First-principles data

Compound, Space group, System, Theory, Remark, Result
magnesium tin arsenide MgSnAs2, R3m, -, DFT (LDA), doubtful, density of states N(E) averaged over approximately EF ± 0.2 eV 0.088 states/eV per atom
RuCuAl4 intermetallic, P4/nmm, (001)-plane biaxial strain: -2%, PET-OMat-S (machine-learned potential), -, volume 16 A^3/atom
lead zirconate titanate 50/50, P4mm, (001)-plane biaxial strain: -1.2%, DFT-PBEsol, -, E(ε) − E(0) 1.922 meV atom⁻¹; average in-plane stress (tensile positive) -1.793 GPa
half-Heusler TiPtGe, -, "+1.6% biaxial strain parallel to (001), zero out-of-plane strain", DFT-PBEsol, doubtful, electron effective mass 0.54 m₀
VSiO4, I4_1md, -, DFT-PBEsol, -, formation energy per atom -2.6 eV per atom
LaSbRu2O6, R3, -, PET-OMat-S (machine-learned potential), -, volume 12 A^3/atom
molybdenum vanadium nitride MoVN2, P4/mmm, using the NbVN2 cell parameters, DFT-PBE, -, magnetization M 0.2 μ_B/atom
neodymium chromium carbide NdCr4C, Cmmm, -, DFT-PBE, -, formation energy per atom 0.3 eV per atom
copper indium gallium oxide Cu2InGaO4, P-3m1, -, DFT-PBEsol, doubtful, bulk elastic modulus 156 GPa
ruthenium tetraoxide, C2/c, (100)-plane biaxial strain: +1.5%, r2SCAN+D3(BJ), -, E(ε) − E(0) 0.155 meV atom⁻¹; average in-plane stress (tensile positive) 0.423 GPa
Bi3SbSe6, -, two-dimensional crystal, r2SCAN+rVV10, doubtful, electron affinity χ 4.9 eV
Nb4BPSe2, P-3m1, -, SevenNet-l3i5 (machine-learned potential), doubtful: it relaxed to a cell whose proportions differ from the given one's by over 8%, bulk elastic modulus 135 GPa